With r2SCAN+rVV10 shifted to the HSE06 gap, we obtain for monoclinic HgMgSe<sub>2</sub> (C2/m) a refractive index in the long-wavelength limit of 2.70, a high-frequency dielectric constant of 7.30, an optical constant n at 589 nm of 3.05, a birefringence Δn at long wavelengths of 0.803, a birefringence Δn at 589 nm of 0.934 and a photon energy at which the direct absorption coefficient reaches 1 μm⁻¹ of 2.19 eV.
With r2SCAN+rVV10 shifted to the HSE06 gap, we obtain for triclinic C<sub>16</sub>H<sub>20</sub>CuN<sub>14</sub> (P-1) a refractive index in the long-wavelength limit of 1.75, a high-frequency dielectric constant of 3.07, an optical constant n at 589 nm of 1.78, a birefringence Δn at long wavelengths of 0.427, a birefringence Δn at 589 nm of 0.469 and an Abbe number V<sub>d</sub> of 32.